Computed values

1. Co3O4 (cobalt(II,III) oxide) (Fd-3m), neutral native O interstitial (O_i), 28-atom cell: PBEsol largest shift of a host atom 0.658 Å
2. Sc4TiN5 (I4/mmm), (110) surface, 4.4 Å film: optB88-vdW density of states within about 0.2 eV of the Fermi level 0.211 states/eV per atom
3. Ta6Ru7 (R-3m): r2SCAN energy of formation -0.19 eV/atom
4. ScNiCu intermetallic (I4mm): PBEsol bulk modulus 126 GPa